AlCrGeO6 (#102) by r2SCAN+U => n(Ge 4p) per atom summed over filled states 0.9, normalized first moment of the occupied Ge 4p projected density of states about EF -5.35 eV, n(O 2p) per atom summed over filled states 4.9, normalized first moment of the occupied O 2p projected density of states about EF -3.38 eV
kutnahorite (C2CaMnO6) by r2SCAN+U => in-plane (ab) hole effective mass 11 m_e
Ag2BeGeO4 (I-4) by r2SCAN meta-GGA => asymmetry parameter of the electric field gradient at O 0.33, absolute value of the nuclear quadrupole coupling constant of oxygen 4.76 MHz, highest O NQR frequency 1.40 MHz
Co3Mn4Rh (#139) by r2SCAN meta-GGA => net magnetization 2.04 μB per atom
Co2Sc2Si (#15) by r2SCAN meta-GGA => net magnetization 0.00 μB per atom
Al3Cs2F12Rb (#166) by r2SCAN meta-GGA => mean Bader atomic volume of cesium 35.9 Å3, mean Bader atomic volume of rubidium 23.3 Å3, mean Bader atomic volume of aluminum 3.0 Å3, mean Bader atomic volume of fluorine 14.3 Å3
HfMo3Nb2 (#123) by r2SCAN meta-GGA => DOS(EF) 1.00 per eV per atom
CoNi6Rh (#123) by r2SCAN meta-GGA => average interband ε₂ between 800 and 2500 nm 40
AuHgTe2Tl (#13) by r2SCAN+rVV10 => real part of the dielectric function at 633 nm 9.0, ε2 at 633 nm 13
Ge13Ru4Tm3 (#223) by r2SCAN meta-GGA => EFG Vzz (Ru) 1.94 ×10²¹ V/m², asymmetry parameter of the electric field gradient at Ru 0.00, absolute value of the nuclear quadrupole coupling constant of ruthenium 21.5 MHz, highest Ru NQR frequency 6.46 MHz
As4O9Sm2 (#2) by r2SCAN meta-GGA => electron effective mass me* at 26° to [110] 1.3 m_e, effective electron mass at 15° to the ab-plane normal 2.2 m_e, electron effective mass me* at 19° to [1−10] 4.2 m_e
BaIrSr2 (#8) by r2SCAN+rVV10 => n(Ba 5p) per atom summed over filled states 6.0, normalized first moment of the occupied Ba 5p projected density of states about EF -13.71 eV, n(Ir 5d) per atom summed over filled states 8.9, normalized first moment of the occupied Ir 5d projected density of states about EF -1.61 eV